DFT results

Sc2Ge2Te5 (P-3m1) (-0.5% biaxial strain in the (11-20) plane) was studied in DFT-HSE06, where its calculated band-gap energy equals 1.07 eV. NaLiTaNbO6 (R3, no. 146) (+1.5% biaxial strain in the (0001) plane, other dimensions held) was studied in HSE06@PBE, where its calculated band-gap energy equals 4.99 eV. β-lithium sulfate (-1% uniaxial strain along [010]) was studied in HSE06@PBE, where its calculated band-gap energy equals 7.94 eV. Experiment gives unstrained PdBi (orthorhombic, Cmc21) a band gap of 0 eV (a metal, no gap). NiAs-type PdBi (on the lattice of PdTe) was studied in vdW-DF-C09, where its calculated band-gap energy equals 0.00 eV.